ordered K₀.₅Rb₀.₅Au (Fm3̄m, no. 225), ε_biax = -2.4% in the (001) plane | PBE | atomic volume 33.7 A^3/atom
GaAlNAs (Pmc2₁, no. 26) | PBE | density of states within about 0.2 eV of the Fermi energy 0.018 states/eV per atom
Pb₂Hg₂S₃Se (P3m1, no. 156) | PBE | calculated electronic band gap 0.34 eV
MgCd2ZnO4 (P3m1) | PBE+rVV10L (remark: doubtful: it includes the strain energy of another functional's geometry) | enthalpy of formation -1.51 eV atom⁻¹
ordered Ge₀.₅Si₀.₅O₂ (P2₁, no. 4), ε_biax = +1.5% in the (001) plane | PBEsol | cell parameter a 5.049 angstrom | lattice parameter b 5.087 angstrom | unit cell dimension c 7.004 angstrom | mass density 3.040 g/cm^3 | strain perpendicular to the (001) plane -0.233 %
TiGeSi (C2/c, no. 15), +1.5% axial strain in the [100] direction | PBE | longest Si bond length in the first coordination shell 2.875 angstrom | average strain perpendicular to the loading direction -0.222 %
indium(III) nitride (P6̄m2, no. 187) | PBE (remark: doubtful) | density of states within about 0.2 eV of the Fermi energy 0.173 states/eV per atom
SrTi2ZrO6 (P4/mmm), at 16 GPa | PBE | calculated electronic band gap 0.00 eV
VMoS₂Se₂ (P6̄m2, no. 187), under 4.5 GPa pressure | PBE | net magnetic moment μ 0.13 Bohr magnetons per atom
zinc sulphide (P6₃/mmc, no. 194) | MS2 (remark: doubtful: it includes the strain energy of another functional's geometry) | enthalpy of formation -0.46 eV atom⁻¹ [experimental value: ZnS (zinc blende, F-43m): formation enthalpy = -49.2 kcal/mol (298 K)]
WReS₃Te (P3m1, no. 156) | vdW-DF2 | calculated electronic band gap 0.00 eV
Mn₂Rh₃Ni₃ (P4̄m2, no. 115) | MACE-MPA-0 (machine-learned potential) | bulk modulus B 194 GPa
ordered AlP₀.₈₇₅As₀.₁₂₅ (R3m, no. 160) | LDA | calculated electronic band gap 1.17 eV
cubic vanadium monoxide, lattice fixed to that of VN | PBE | calculated electronic band gap 0.00 eV
PbSnO₂S (I4mm, no. 107) | optB88-vdW | calculated electronic band gap 0.00 eV
Li₂La₂Ti₃O₁₀ (I4/mmm, no. 139), ε_biax = -0.75% in the (110) plane | PBEsol | atomic volume 11.2 A^3/atom
lithium indium oxide (R3̄m, no. 166) | r2SCAN | mass density 4.721 g/cm^3 | average distance from each atom to its closest neighbor 1.880 angstrom | cell parameter a 3.292 angstrom | unit cell dimension c 17.29 angstrom | d_min(In–any atom) 2.200 angstrom
ZnGaAlSe₄ (I4̄, no. 82) | r2SCAN (remark: without LO-TO splitting) | ω_max(Γ) 367 cm-1
HfWO₅ (Pmn2₁, no. 31) | HSE06@PBE | calculated smallest direct gap 2.579 eV
Si8C7Ge (Pm) | PBEsol | atomic volume 11.4 A^3/atom
Al4SbAs3 (P-43m) | PBEsol+D3(BJ) | enthalpy of formation -0.25 eV atom⁻¹
InBa₂NbO₆ (P4/mmm, no. 123) | r2SCAN | calculated smallest direct gap 1.761 eV
Ta₂TiN₃ (P6̄, no. 174) | PET-OMat-S (machine-learned potential) | C44 159.3 GPa
GaAl₃PAs₃ (Cm, no. 8), +1.6% axial strain in the [010] direction | WC | calculated electronic band gap 1.26 eV
awaruite (Ni₃Fe) | r2SCAN (remark: doubtful: it includes the strain energy of another functional's geometry) | enthalpy of formation -0.12 eV atom⁻¹
BeCdHgSe₃ (P3m1, no. 156) | r2SCAN | C13 41.58 GPa | C33 121.4 GPa | C44 15.14 GPa | Poisson's ratio from the Hill-averaged bulk and shear moduli 0.358 | polycrystalline longitudinal elastic wave velocity v_l 3.543 km/s | transverse acoustic velocity v_T in polycrystalline form 1.666 km/s
platinum monogermanide (F4̄3m, no. 216) | PBE (remark: without LO-TO splitting) | ω_max(Γ) 221 cm-1
ScBiO3 (R32) | PBE | lowest q = 0 optical phonon frequency ν_opt (minus sign if imaginary) 94.36 cm-1
calcium fluoride (Fm3̄m, no. 225), under 2.5 GPa pressure | PBEsol | static relative permittivity 7.4 [experimental value: CaF2 (fluorite, Fm-3m) at ambient pressure: static permittivity = 6.76 (at 1 MHz)]
GdZnTl (P6₃/mmc, no. 194), ε_biax = +1.6% in the (0001) plane | PBEsol | atomic volume 22.9 A^3/atom
GeSb₂Se₂Te₂ (Imm2, no. 44) | PET-OMAD-S (machine-learned potential) | lowest q = 0 optical phonon frequency ν_opt (minus sign if imaginary) -75.57 cm-1
MnPb (P213) | LDA | density of states within about 0.2 eV of the Fermi energy 0.943 states/eV per atom | degree of spin polarisation around E_F -42.90 % | maximum spin magnetic moment on a single atom 3.701 Bohr magnetons